Simulation summary

AgScZr₂Te₆ [P312] by DFT (r2SCAN) → calculated bandgap energy 0.08 eV
TaBN [P-3m1] by hybrid DFT (HSE06) → calculated bandgap energy 0.00 eV